Computed values

HSE06 predicts that monoclinic Tl4H2SeSBr2 (Pm) (remark: doubtful: it includes the strain energy of another functional's geometry) has a formation energy referenced to the P21/m phases of Tl2HSBr and Tl2HSeBr of 1.209 meV/atom.